r2SCAN gives V_O–H complex near the a-SiO₂/a-InGaZnO₄ interface (0.8 Å from interface 1 on the amorphous InGaZnO₄ side) (remark: one site in one model; a lower structure may be missing; the passivant doesn't stay bonded at the defect; binding against interstitial H probably comes from the glass's unlike sites, not an attraction; includes a wider rearrangement of the stack; not checked against measurements) a binding energy (positive if bound) relative to interstitial H 4.1 Å into the amorphous SiO2 (Fermi level at mid-gap of amorphous InGaZnO4) of 1.16 eV.